Compound	System	Functional	max. Sc-C bond length (adsorbate) [Å]	Internal C-C bond length of the adsorbate [Å]	d_Sc–Cl of the adsorbed species [Å]
ScCp2Cl adsorbed on Al/Sc-terminated Al3Sc(111) precovered with 3.4 CH3CH(CH2)CH3 per nm²	2.03 nm² cell	rev-vdW-DF2	2.49	1.42	2.40